N12-SX predicts that La₃TaS₇ (space group Cmcm, orthorhombic) has a calculated band-gap energy of 2.13 eV.
N12 gives NiPtIr₁₂ (space group P-1, triclinic) a calculated band-gap energy of 0.00 eV.
HSE06 predicts that grattarolaite (Fe3PO7) (space group R3m) (remark: not the ground state) has a calculated band-gap energy of 3.15 eV.
HSEsol gives CrRu2Rh6 (space group C2/m) a calculated band-gap energy of 0.00 eV.
r²SCAN+D4 gives C₄H₃BrN₂ (space group P2₁/c, monoclinic) (at a pressure of 1 GPa) a calculated band-gap energy of 3.30 eV.
r²SCANh gives CaZnAsI (space group R-3m) (+5.4% shear strain between [1-100] and [0001]) a calculated band-gap energy of 1.63 eV.
OFR2 predicts that HfPd (space group Pmma, orthorhombic) (in the TiPd lattice) has a calculated band-gap energy of 0.00 eV.
HSE12s gives ordered Sr₀.₅Ca₀.₅Te₂ (space group P4/nbm, tetragonal) a calculated band-gap energy of 0.76 eV.
rev-vdW-DF2 gives V₄S₅Se₂Te (space group P3m1, trigonal) a calculated band-gap energy of 0.00 eV.
Experimentally, unstrained AgIn2 (C16, I4/mcm) has a band gap of 0 eV (a metal, no gap). PBEsol gives φ-AgIn₂ (space group I4/mcm, tetragonal) (+0.5% [110] uniaxial strain) a calculated band-gap energy of 0.00 eV.
HSE06+D3 predicts that SO₃ (space group Cmcm, orthorhombic) has a calculated band-gap energy of 5.48 eV.
LDA predicts that Cs₃Rb₂CuBiSb (space group R3m, rhombohedral) (at a pressure of 6 GPa) has a calculated band-gap energy of 0.97 eV.